When substitutional O on the C site at the (4,1) stacking fault on the (0001) plane in silicon carbide (No. 186) (4H, Zhdanov notation read toward the Si face, charge state 0, relative to the same defect on the bulk cubic site) is calculated with HSE06 on r²SCAN geometries (VASP) (remark: not checked against measurements; a lower structure may be missing), the site energy E$_{site}$ in cubic (ABC) stacking at a distance of 0.3 Å from the central plane of the fault in the anion-face direction is -0.170 eV and the site energy at 2.2 Å from the fault center toward the cation face (cubic stacking) is 0.055 eV.